compound & symmetry & functional & reflectance trough wavelength [nm] & reflectance at the dip [%] \\
\hline
V$_{5}$Mn$_{4}$Ru & No. 123 & r²SCAN & 490 & 49 \\